Computed values

crystal & space group & method & result \\
\hline
GaCr$_2$V$_2$Se$_8$ & Imm2, #44 & r2SCAN & ΔE$_f$ -0.86 eV/atom \\
BaSrAgIn & Amm2 & r2SCAN & ρλ along the worst axis 41.6 ×10⁻¹⁶ Ω m² \\
NiPdPtAu & P4mm, #99 & r2SCAN & interband ε$_2$ at 3 eV 11; interband ε$_2$ at 5 eV 4.6 \\
CaTi$_2$TeO$_8$ & C2/m, #12 & r2SCAN + SOC & valence-band spin splitting 0.00 meV; VB spin-splitting coefficient α 0.00 eV Å; spin-splitting energy ΔE (CB) 0.00 meV; CB spin-splitting coefficient α 0.00 eV Å \\